Calculated properties

r2SCAN run on VN (P-6m2, no. 187), indium dopant on a nitrogen site (In_{N}) (remark: a structure wasn't relaxed in its final electronic state) finished: QTAIM atomic charge q(In) = -0.09 e, local magnetic moment on In = 0.2 Bohr magnetons, trace of the relaxation volume tensor = 19.4 Å³, closest In-V contact = 2.31 Å, closest In-N contact = 2.67 Å
r2SCAN on r2SCAN+rVV10 geometries run on adsorbate-free In2O3(111) in the bixbyite structure, surface In atom (bonded to 5 O, and to O of the adsorbate; 0.9 Å below the adsorbate-free surface's top heavy atom) beside intact adsorbed acetic acid, adsorbed at a surface density of 0.56 × 10¹⁴ per cm² (remark: at best metastable, as a reacted form is lower) finished: Bader charge on In in the ground state = 1.93 e, Bader charge on core-ionised In, counting the hole's positive charge = 2.37 e
r2SCAN run on additional indium atom in the amorphous TiO2 matrix, in charge state +3, mean value across supercells (remark: a learned potential made the glass) finished: Bader atomic charge of In at the migration starting point = 2.01 e, N↑ − N↓ in the initial state of migration = 0.0 Bohr magnetons, nearest-neighbour distance of In in the initial state of migration = 2.04 Å, glass strain energy at the initial minimum of the migration path = 3.01 eV